DFT results

| compound | symmetry | case | theory | result |
|---|---|---|---|---|
| BN | P-6m2 | +3% uniaxial deformation along [11-20] | rev-vdW-DF2 | lowest optical phonon frequency at Γ (imaginary shown as negative) 48.91 cm⁻¹ |
| CdBe4Se5 | I-4m2 | - | DFT-PBEsol | computed min. direct gap 2.224 eV |